r2SCAN+rVV10//rev-vdW-DF2 gives solid Al2(C5H10N)2H4 (C5H10N has SMILES C1CC[N-]CC1) (molecular solid, P21/c, 2 f.u. per primitive cell) (remark: the same calculation in rev-vdW-DF2 missed its lab check on differences between like compounds; melting and decomposition are ignored) a log10 of the vapor pressure in Pa at 75 °C of 0.6.
r2SCAN+rVV10//rev-vdW-DF2 predicts that solid C16H36N2O2Sb2 (SMILES CC(C)(C)[O][Sb]12=[Sb]([O]C(C)(C)C)([N]1C(C)(C)C)[N]2C(C)(C)C) (molecular solid, P21/c, 2 f.u. per primitive cell) (remark: the same calculation in rev-vdW-DF2 missed its lab check on differences between like compounds; melting and decomposition are ignored) has a log10 of the vapor pressure in Pa at 25 °C of -4.6, a log10 of the vapor pressure in Pa at 100 °C of -0.1, a log10 of the vapor pressure in Pa at 150 °C of 1.9, a log10 of the vapor pressure in Pa at 200 °C of 3.6 and a sublimation temperature at 1 Torr vapor pressure of 429 K.
r2SCAN+rVV10//rev-vdW-DF2 gives solid Fe(C8H13SeSi)(C5H5) (C8H13SeSi has SMILES C[Si](C)(C)[Se]c1ccc[cH-]1) (molecular crystal in the Pnma structure, primitive cell containing 4 formula units) (remark: the same calculation in rev-vdW-DF2 missed its lab check on differences between like compounds; melting and decomposition are ignored) a log10 of the vapor pressure in Pa at 25 °C of -1.8, a log10 of the vapor pressure in Pa at 50 °C of -0.4, a log10 of the vapor pressure in Pa at 100 °C of 2.0, a log10 of the vapor pressure in Pa at 150 °C of 3.8 and a sublimation temperature at 1 Torr vapor pressure of 377 K.
PBE0-D4//rev-vdW-DF2 predicts that solid C6H20N4Si (SMILES CN(C)N[Si](C)(C)NN(C)C) (molecular solid, P-1, 2 f.u. per primitive cell) (remark: the same calculation in rev-vdW-DF2 missed its lab check on differences between like compounds; melting and decomposition are ignored) has a log10 of the vapor pressure in Pa at -25 °C of 1.8.
r2SCAN-D4//rev-vdW-DF2 predicts that solid Co(C8H12)(C9H7) (C8H12 has SMILES CC1=C(C)C(C)=C1C, C9H7 has SMILES c1cc[c-]2cccc2c1) (P21 molecular crystal, primitive cell of 2 formula units) (remark: the same calculation in rev-vdW-DF2 missed its lab check on differences between like compounds; melting and decomposition are ignored; this method overstates metal-organics' vapor pressures, on average over tenfold; a very soft mode may overstate the entropy and pressure) has a log10 of the vapor pressure in Pa at 25 °C of 0.8.
r2SCAN+rVV10//rev-vdW-DF2 predicts that solid Cr(C10H9)2 (C10H9 has SMILES Cc1cc2cccc[c-]2c1) (molecular solid, P21/c, 2 f.u. per primitive cell) (remark: the same calculation in rev-vdW-DF2 missed its lab check on differences between like compounds; melting and decomposition are ignored) has a log10 of the vapor pressure in Pa at 25 °C of -4.4, a log10 of the vapor pressure in Pa at 100 °C of -0.2, a log10 of the vapor pressure in Pa at 150 °C of 1.8, a log10 of the vapor pressure in Pa at 200 °C of 3.4 and a sublimation temperature at 1 Torr vapor pressure of 432 K.
rev-vdW-DF2 gives solid Fe(C8H7F3NOS)2(OtBu) (C8H7F3NOS has SMILES Cc1nc(C=C([O-])C(F)(F)F)sc1C) (molecular crystal, space group P-1, 2 formula units per primitive cell) (remark: this method missed its lab check on differences between like compounds; melting and decomposition are ignored; this method overstates metal-organics' vapor pressures, on average over tenfold; a very soft mode may overstate the entropy and pressure; this functional's sublimation energies depend on the pseudopotentials) a log10 of the vapor pressure in Pa at 25 °C of -10.6, a log10 of the vapor pressure in Pa at 175 °C of -0.3, a log10 of the vapor pressure in Pa at 225 °C of 1.8, a log10 of the vapor pressure in Pa at 275 °C of 3.4 and a sublimation temperature at 1 Torr vapor pressure of 508 K.
rev-vdW-DF2 gives solid Fe(C11H11ClSi) (C11H11ClSi has SMILES C[Si](Cl)(c1ccc[cH-]1)c1ccc[cH-]1) (molecular crystal, space group Cc, 2 formula units per primitive cell) (remark: this method missed its lab check on differences between like compounds; melting and decomposition are ignored; this method overstates metal-organics' vapor pressures, on average over tenfold; this functional's sublimation energies depend on the pseudopotentials) a log10 of the vapor pressure in Pa at 25 °C of -1.5, a log10 of the vapor pressure in Pa at 50 °C of -0.2, a log10 of the vapor pressure in Pa at 100 °C of 1.8, a log10 of the vapor pressure in Pa at 150 °C of 3.4 and a sublimation temperature at 1 Torr vapor pressure of 382 K.